Calculated properties

GeSb4Se7 (P-3m1), I substituting for Se (site 1 of 4), 1 in 21 by rev-vdW-DF2 -> calculated E<sub>LUMO</sub> − E<sub>HOMO</sub> 0.000 eV